## Mo3CrN4 [P-6m2], biaxially strained by +0.8% in the (0001) plane
GGA-PBEsol results
V/N: 9 A^3/atom

## ordered Ga0.5Al0.5P [P3m1]
PET-OMAD-S (machine-learned potential) results
lowest optical phonon frequency at Γ (imaginary shown as negative): 64.87 cm^-1

## CdZn3S2Se2 [P3m1], uniaxial [1-100] strain of +1.2%
SevenNet-0+D3(BJ) (machine-learned potential) results
V/N: 22 A^3/atom

## Zr2Si3C3Sn2 [R3m]
PET-OMat-S (machine-learned potential) results
remark: without LO-TO splitting
maximum zone-center phonon frequency (no LO-TO splitting): 858 cm^-1